Compound & Space group & Theory & Density of states at the Fermi level [states/eV per atom] & Spin polarization near E$_F$ [%] & Largest atomic spin magnetic moment [Bohr magnetons] & experiment \\
\hline
CePd2Si2 & I4/mmm & DFT (PBEsol) & 1.030 & 15.40 & 0.268 & ordered moment 0.7 μB (for Ce) \\